First-principles data

## tetragonal CsPbCl2Br (P4/mbm), (100) face, 7.7 Å thin film
MACE-MPA-0 (machine-learned potential) results
surface energy σ: 0.1 J/m2

## orthorhombic Cs2LiSb (Cmcm), (010) face, 13.1 Å thin film
HISS results
remark: doubtful: it includes the strain energy of another functional's geometry
surface energy σ: 0.4 J/m2

## hexagonal CsLuTe2 (P6_3/mmc), (11-20) face, 11.0 Å thin film
DFT-PBEsol results
surface energy σ: 0.4 J/m2

## Cd2OS (Cmc21), (110) surface, 7.0 Å film
r²SCAN+SOC results
remark: doubtful: it includes the strain energy of another functional's geometry
surface energy σ: 0.4 J/m2

## LiRuO3 (R3c), (11-20) surface, 10.0 Å film
MACE-MPA-0 (machine-learned potential) results
surface energy σ: 0.9 J/m2

## pyrite-type FeTe2, (001) face, 15.4 Å thin film
DFT-PBEsol results
surface energy σ: 1.0 J/m2

## tetragonal Nb5Pd2 (I4/mmm), (100) face, 6.6 Å thin film
rev-vdW-DF2 results
remark: doubtful: it includes the strain energy of another functional's geometry
surface energy σ: 2.7 J/m2

## Sr3In2Sn2 (Immm), (100) surface, 11.4 Å film
DFT-HSE06 results
remark: doubtful: it includes the strain energy of another functional's geometry
surface energy σ: 0.8 J/m2

## GaAl4P2As3 (R3m), (11-20) surface, 4.0 Å film
DFT-PBEsol results
surface energy σ: 0.7 J/m2

## orthorhombic Al2Se3 (Imm2), (110) face, 18.1 Å thin film
DFT-r2SCAN results
surface energy σ: 0.4 J/m2

## monoclinic CrIrNi (P2_1/m), (010) face, 10.4 Å thin film
DFT-PBEsol results
surface energy σ: 2.8 J/m2

## AgIn2PSe2 (I-4m2), (100) surface, 4.2 Å film
DFT-r2SCAN results
surface energy σ: 0.4 J/m2

## HfTiNi2 (P21/m), (100) surface, 14.2 Å film
mBEEF results
remark: doubtful: it includes the strain energy of another functional's geometry
surface energy σ: 1.8 J/m2

## trigonal CsYCdBr6 (P312), (11-20) face, 7.2 Å thin film
SOGGA results
remark: doubtful: it includes the strain energy of another functional's geometry
surface energy σ: 0.1 J/m2

## AlZrTaO6 (P42nm), (100) surface, 9.3 Å film
DFT-PBEsol results
surface energy σ: 1.2 J/m2

## rhombohedral Pt2PdGe4 (R-3m), (11-20) face, 6.0 Å thin film
DFT-PBEsol results
surface energy σ: 1.1 J/m2

## cubic V2MoFe (Fm-3m), (110) face, 6.2 Å thin film
HISS+SOC results
remark: doubtful: it includes the strain energy of another functional's geometry
surface energy σ: 3.5 J/m2

## trigonal Pd2Ni2AgIn5 (P3m1), (11-20) face, 4.4 Å thin film
r²SCAN+rVV10 results
surface energy σ: 1.2 J/m2

## tetragonal HfTaSi (P4/nmm), (100) face, 7.6 Å thin film
DFT-r2SCAN results
surface energy σ: 2.6 J/m2

## rhombohedral MnNiSe3 (R-3), (0001) face, 10.5 Å thin film
rMS-RPBEl results
remark: doubtful: it includes the strain energy of another functional's geometry
surface energy σ: -0.2 J/m2

## monoclinic RhCo (C2/m), (001) face, 8.6 Å thin film
DFT-r2SCAN results
remark: doubtful: it includes the strain energy of another functional's geometry
surface energy σ: 2.2 J/m2

## orthorhombic Ti5NbCo6 (Immm), (010) face, 9.7 Å thin film
DFT-HSE06 results
remark: doubtful: it includes the strain energy of another functional's geometry
surface energy σ: 2.9 J/m2

## tetragonal SrCaTe4 (P4/nbm), (100) face, 6.8 Å thin film
DFT-r2SCAN results
surface energy σ: 0.4 J/m2

## rhombohedral Mg3V2O8 (R-3m), (0001) face, 4.6 Å thin film
DFT-PBEsol results
surface energy σ: 2.0 J/m2